Formula  Space group  Method  Colour CIELAB (L*)  Colour CIELAB (a*)  Colour CIELAB (b*)  Colour CIELAB (C*)
PtAu5  Cmmm  r²SCAN  84  1  7  7
Ti2V2C3  C2/m  r²SCAN  75  0.00  1  1
K2Hg2Bi  Immm  r2SCAN+rVV10  78  -4  5  7
monoclinic Pd<sub>8</sub>Ge<sub>2</sub>Si  No. 12  r²SCAN  79  1  5  5
monoclinic Al<sub>8</sub>GaPd<sub>2</sub>  No. 12  r²SCAN  87  0.00  -2  3
hexagonal AuLaGe  No. 187  r²SCAN  70  -4  2  4
Y4SnAsTe2  P2/m  r2SCAN+rVV10  65  0.00  0.00  0.00
hexagonal In<sub>3</sub>AuPd<sub>5</sub>  No. 193  r²SCAN  79  3  7  8
monoclinic Bi<sub>2</sub>Zr<sub>5</sub>  No. 15  r²SCAN  77  1  1  1
tetragonal GaNi<sub>2</sub>Ti<sub>2</sub>  No. 127  r²SCAN  81  2  0.00  2
monoclinic CoAsTe  No. 14  r²SCAN  78  0.00  -1  1
rhombohedral W<sub>3</sub>V<sub>3</sub>Ge<sub>2</sub>  No. 155  r²SCAN  81  0.00  1  1
hexagonal Ga<sub>2</sub>Ni<sub>4</sub>ZrHf  No. 187  r²SCAN  72  -3  -3  5
Mg5Ag3  I4/mmm  r²SCAN  92  -2  1  2
La2Fe2O7  Fd-3m  r2SCAN+U  51  -1  -13  13
VO2Te  C2/m  r2SCAN+U  81  0.00  1  1
CuAuGa4  P4/mmm  r²SCAN  85  1  -8  8
trigonal Ga<sub>2</sub>MnTa<sub>3</sub>C<sub>2</sub>  No. 156  r²SCAN  75  3  1  3
tetragonal IrNiBaGe<sub>2</sub>  No. 119  r²SCAN  74  9  11  14
orthorhombic Ga<sub>3</sub>Ni<sub>2</sub>Ca<sub>3</sub>  No. 63  r²SCAN  81  -1  5  5
TaNbW14  Cmmm  r²SCAN  79  1  3  3
rhombohedral Cr<sub>7</sub>Ta<sub>6</sub>  No. 166  r²SCAN  83  0.00  0.00  0.00
tetragonal W<sub>8</sub>Ta  No. 139  r²SCAN  79  1  3  3
orthorhombic SnGa<sub>5</sub>  No. 65  r²SCAN  96  0.00  -1  1
tetragonal ZnRuSr<sub>2</sub>N  No. 123  r²SCAN  81  -1  -1  1
monoclinic SnLa<sub>4</sub>GeTe<sub>2</sub>  No. 10  r2SCAN+rVV10  66  -2  -1  2
rhombohedral Al<sub>3</sub>ScLa<sub>2</sub>  No. 166  r²SCAN  81  2  -1  2
rhombohedral AuHf<sub>4</sub>C<sub>2</sub>N  No. 166  r²SCAN  71  -3  -2  4
tetragonal Ni<sub>9</sub>Ta<sub>2</sub>Ge  No. 123  r²SCAN  81  1  -2  2
rhombohedral Pd<sub>6</sub>Sr<sub>2</sub>Si  No. 166  r²SCAN  76  1  0.00  1
Sr2ScAu4Ga3  P-4m2  r²SCAN  82  2  -1  2
tetragonal AlGaNi<sub>4</sub>Ti<sub>2</sub>  No. 123  r²SCAN  76  -5  4  6